1. diffusion of the Sc self-interstitial along the Σ11 (113)[1-10] symmetric tilt grain boundary in L12 Al3Sc: DFT-r2SCAN (remark: not checked against measurements; a path might leave an antisite behind; may depend on the cell's width; the defect's lowest form includes an antisite, and might come apart) lowest activation energy for migration along the boundary minus that in the bulk 0.80 eV, migration barrier in the easiest direction minus the bulk's, plus the segregation energy -1.30 eV
2. amorphous InGaO_x (In/Ga = 3/1), O atom (bonded to 3 In; 2.55 Å from the defect) at an O vacancy holding one H (charge -1; as H on metal; the missing O was bonded to 4 In; nearest metals Ga at 1.6 Å, In at 2.2 Å, In at 2.3 Å, In at 2.6 Å and In at 3.7 Å): DFT-r2SCAN (remark: not checked against measurements; a learned potential made the glass; it may ionize in a larger cell; metals trap two of the electrons, and in HSE06 such forms are almost never as stable as charge +1; without the cell's charged background, about 0.2 eV higher per unit of positive charge; with the core hole its sign may differ) O 1s BE shift (initial state only) vs. mean O BE of the defect-free film -0.70 eV, O 1s binding energy shift in the initial-state approximation, relative to the same atom without the defect -0.22 eV